DFT results

Be1 Cd1 S1 Se1 (11-20) [P3m1, No. 156] (17.1 Å thick) was studied in PBEsol+D3(BJ) (remark: doubtful: it includes the strain energy of another functional's geometry), where its surface energy σ equals 0.39 J/m2.
A neutral S vacancy (next to 4 Cd) in Cd2 S2 Se1 Zn1 [Cm, No. 8] (vs. pure elements, 24 atoms/cell) was studied in r²SCAN+rVV10 (remark: doubtful: it includes the strain energy of another functional's geometry), where its defect formation energy equals 2.91 eV.